Computed values

compound	system	theory	remark	result
(2×1)-reconstructed Si0.5Ge0.5(100) with each dimer atom capped by one Cl	reaction Cl* + SiH2Cl2 → H* + SiHCl3, lateral cell area 1.22 nm², under 10 Pa of gas	transition-state theory on optB88-vdW//r2SCAN+rVV10	r2SCAN+rVV10 missed its lab check on sticking probabilities; one random arrangement of the alloy	log10 of net reaction events per site per second at 150 °C, disregarding competing reactions -12.0; log10 of net reaction events per site per second at 250 °C, disregarding competing reactions -9.7; log10 of net reaction events per site per second at 350 °C, disregarding competing reactions -8.1; log10 of net reaction events per site per second at 450 °C, disregarding competing reactions -6.9
amorphous HfO2 with 6.7 OH/nm²	reaction O-H* + Hf(NMe2)4 → O-Hf(NMe2)3* + HNMe2 (Hf(NMe2)4 = tetrakis(dimethylamido)hafnium) at a full inhibitor layer of butylamine (bound by BuNH2 + OH* → C4H10N* + H2O; 4.2 per nm²), less one molecule per cell,, lateral cell area 1.19 nm², under 10 Pa of gas	transition-state theory on optB88-vdW//r2SCAN+rVV10	not checked against measurements; from a constrained structure, not a true saddle; one patch of a glass that a learned potential made; the separated products may be too high; the top may be a constrained point on the way into the layer; with estimated vibrations	log10 of net reaction events per site per second at 150 °C, disregarding competing reactions -3.0; log10 of net reaction events per site per second at 250 °C, disregarding competing reactions -3.9; log10 of net reaction events per site per second at 350 °C, disregarding competing reactions -4.5
amorphous SiO2 with 4.1 OH/nm²	reaction O-[C4H12NSi]* + Ru(EtCp)(dmpd) → O-Ru(EtCp)* + [C4H12NSi]dmpd (Ru(EtCp)(dmpd) = (2,4-dimethylpentadienyl)(ethylcyclopentadienyl)ruthenium) at a full inhibitor layer of bis(dimethylamino)dimethylsilane (bound by SiMe2(NMe2)2 + H* → SiC4H12N* + C2H7N; 2.1 per nm²), less one molecule per cell,, lateral cell area 1.45 nm², under 10 Pa of gas	transition-state theory on rev-vdW-DF2//r2SCAN+rVV10	not checked against measurements; from a constrained structure, not a true saddle; one patch of a glass that a learned potential made; the final products' energy is unknown; the reference layer relaxed to a lower form; the slab has a lower form; with estimated vibrations	log10 of net reaction events per site per second at 150 °C, disregarding competing reactions -36.4; log10 of net reaction events per site per second at 250 °C, disregarding competing reactions -29.7; log10 of net reaction events per site per second at 350 °C, disregarding competing reactions -25.2
clean Ru(0001)	reaction CoCp(CO)2 → Co(C5H5)(CO)* + CO* (CoCp(CO)2 = dicarbonyl(cyclopentadienyl)cobalt) at a full inhibitor layer of butanethiol (bound by BuSH → C4H9S* + ½ H2; 5.7 per nm²), lateral cell area 1.57 nm², under 10 Pa of gas	transition-state theory on rev-vdW-DF2//r2SCAN+rVV10	not checked against measurements; a spectator ligand has slipped on or left its metal; the inhibitors move aside, over an unknown barrier; the product can fall back, so it assumes a further step that takes 1 s; the top may be a constrained point on the way into the layer; with estimated vibrations	log10 of net reaction events per site per second at 150 °C, disregarding competing reactions -40.2; log10 of net reaction events per site per second at 250 °C, disregarding competing reactions -35.3; log10 of net reaction events per site per second at 350 °C, disregarding competing reactions -32.0
bare Cu(111)	reaction MoCl5 → MoCl4* + Cl*, 0.88 nm² cell, gas at 10 Pa	transition-state theory on r2SCAN+rVV10	this method missed its lab check on sticking probabilities; the product can fall back, so it assumes a further step that takes 1 s	log10 of net reaction events per site per second at 150 °C, disregarding competing reactions 3.6; log10 of net reaction events per site per second at 250 °C, disregarding competing reactions 3.0; log10 of net reaction events per site per second at 350 °C, disregarding competing reactions 2.5; log10 of net reaction events per site per second at 450 °C, disregarding competing reactions 2.1
non-crystalline Si3N4 with 4.3 surface NH2 and 4.3 surface NH per square nanometer	reaction [C6H5S]* + HfCl4 → Cl* + [C6H5S]HfCl3 at a full inhibitor layer of benzenethiol (bound by PhSH + NH2* → C6H5S* + NH3; 3.4 per nm²), lateral cell area 1.16 nm², under 10 Pa of gas	transition-state theory on rev-vdW-DF2//r2SCAN+rVV10	not checked against measurements; its edge-sharing tetrahedra may be unusually reactive; one patch of a glass that a learned potential made; the slab has a lower form; with estimated vibrations	log10 of net reaction events per site per second at 150 °C, disregarding competing reactions -22.0; log10 of net reaction events per site per second at 250 °C, disregarding competing reactions -18.1; log10 of net reaction events per site per second at 350 °C, disregarding competing reactions -15.5
clean W(110)	reaction C7H5O* + H2O → benzaldehyde + OH* at a full inhibitor layer of benzaldehyde (bound by benzaldehyde → C7H5O* + ½ H2; 2.0 per nm²), lateral cell area 1.48 nm², under 10 Pa of gas	transition-state theory on optB88-vdW//r2SCAN+rVV10	r2SCAN+rVV10 missed its lab check on layers' densities and losses; includes a rearrangement of the surface; the loss may only thin the layer	log10 of net reaction events per site per second at 150 °C, disregarding competing reactions -27.8; log10 of net reaction events per site per second at 250 °C, disregarding competing reactions -19.3; log10 of net reaction events per site per second at 350 °C, disregarding competing reactions -14.7; log10 of net reaction events per site per second at 450 °C, disregarding competing reactions -11.5
amorphous Al2O3 with 7.2 OH per nm²	reaction [C3H4F3S]* + MoO2Cl2 → Cl* + [C3H4F3S]MoO2Cl at a full inhibitor layer of CF3C2H4SH (bound by CF3C2H4SH + OH* → C3H4SF3* + H2O; 2.7 per nm²), 1.11 nm² cell, gas at 10 Pa	transition-state theory on r2SCAN+rVV10	not checked against measurements; no saddle was found; one patch of a glass that a learned potential made; the products lie above the transition state; the slab has a lower form; with estimated vibrations	log10 of net reaction events per site per second at 250 °C, disregarding competing reactions 4.2; log10 of net reaction events per site per second at 400 °C, disregarding competing reactions 4.2; log10 of net reaction events per site per second at 550 °C, disregarding competing reactions 4.1
amorphous TiO2 with 4.1 OH/nm²	reaction C4H12NSi* + H2O → C4H13NOSi + H* at a full inhibitor layer of bis(dimethylamino)dimethylsilane (bound by SiMe2(NMe2)2 + H* → SiC4H12N* + C2H7N; 2.0 per nm²), lateral cell area 1.46 nm², under 10 Pa of gas	transition-state theory on rev-vdW-DF2//r2SCAN+rVV10	r2SCAN+rVV10 missed its lab check on layers' densities and losses; one patch of a glass that a learned potential made; the loss may only thin the layer; with estimated vibrations	log10 of net reaction events per site per second at 150 °C, disregarding competing reactions -7.0; log10 of net reaction events per site per second at 250 °C, disregarding competing reactions -5.8; log10 of net reaction events per site per second at 350 °C, disregarding competing reactions -4.9; log10 of net reaction events per site per second at 450 °C, disregarding competing reactions -4.3
bare TiN(100)	reaction Ru(dmbd)(CO)3 → Ru(CO)3* + dmbd* (Ru(dmbd)(CO)3 = tricarbonyl(2,3-dimethylbutadiene)ruthenium) at a full inhibitor layer of butylphosphonic acid (bound by BuPO3H2 → PC4H10O3* + ½ H2; 5.6 per nm²), less one molecule per cell,, 1.78 nm² cell, gas at 10 Pa	transition-state theory on optB88-vdW//r2SCAN+rVV10	not checked against measurements; a surface atom is drawn up, over an unknown barrier; from a constrained structure, not a true saddle; its electronic state is in doubt; the final products' energy is unknown; the top may be a constrained point on the way into the layer; with estimated vibrations	log10 of net reaction events per site per second at 150 °C, disregarding competing reactions -90.7; log10 of net reaction events per site per second at 250 °C, disregarding competing reactions -73.9; log10 of net reaction events per site per second at 350 °C, disregarding competing reactions -62.4
bare Pt(111)	reaction Ru(chd)(CO)3 → Ru(chd)(CO)2* + CO* (Ru(chd)(CO)3 = tricarbonyl(1,3-cyclohexadiene)ruthenium), 1.07 nm² cell, gas at 10 Pa	transition-state theory on rev-vdW-DF2//r2SCAN+rVV10	this method missed its lab check on sticking probabilities; a lower path may exist; its electronic state is in doubt; the adsorbed molecule has a nearly broken bond	log10 of net reaction events per site per second at 150 °C, disregarding competing reactions 4.2; log10 of net reaction events per site per second at 250 °C, disregarding competing reactions 4.2; log10 of net reaction events per site per second at 350 °C, disregarding competing reactions 4.1; log10 of net reaction events per site per second at 450 °C, disregarding competing reactions 4.1
wurtzite CoO(0001) with 5.7 bridging OH per nm² (a model of cobalt's native oxide)	reaction Ru(EtCp)2 → C14H17Ru* + H* (by C-H scission; Ru(EtCp)2 = bis(ethylcyclopentadienyl)ruthenium) at a full inhibitor layer of acetic acid (bound by AcOH + OH* → C2H3O2* + H2O; 5.7 per nm²), 1.40 nm² cell, gas at 10 Pa	transition-state theory on HSE06-D3(BJ)//r2SCAN+rVV10	not checked against measurements; a higher saddle may lie on the way; the product can fall back, so it assumes a further step that takes 1 s; with estimated vibrations	log10 of net reaction events per site per second at 150 °C, disregarding competing reactions -40.0; log10 of net reaction events per site per second at 250 °C, disregarding competing reactions -35.1; log10 of net reaction events per site per second at 350 °C, disregarding competing reactions -31.8